{"formula": "monoclinic HgGe3Si4As2", "sg": "C2", "xc": "r²SCAN+rVV10", "formation enthalpy [eV per atom]": 0.04}
{"formula": "tetragonal NaBaCdGaS4", "sg": "I-4", "xc": "DFT-r2SCAN", "formation enthalpy [eV per atom]": -1.39}
{"formula": "orthorhombic CsIO3 (caesium iodate)", "sg": "Pmn2_1", "xc": "DFT-r2SCAN", "formation enthalpy [eV per atom]": -1.02, "experiment": "CsIO3 (phase not stated): formation enthalpy = -525.9 kJ/mol (298 K)"}
{"formula": "monoclinic SrBi2Nb8O8F32", "sg": "P2", "xc": "r²SCANh", "formation enthalpy [eV per atom]": -3.21}